Calculated properties

K₂PbClF₆ (Fm-3m, no. 225); DFT (r2SCAN); a-axis lattice constant 9.483 Å; mass density 3.386 g/cm³; average nearest-neighbour interatomic distance 2.394 Å; shortest K–X distance (X in the first shell) 3.366 Å; longest K bond length in the first coordination shell 3.366 Å
TaS₂, freestanding sheet, in-plane εxx = εyy = +0.75%; DFT-PBEsol; vacuum work function 5.1 eV